Calculated properties

r2SCAN on PBEsol geometries predicts that a random distribution of Cl on the Si sublattice of TiSi2 in Fddd (Si-site fraction 4%, overall site fraction 2.9/100) has a N(E_F) of 0.27 states/(eV atom).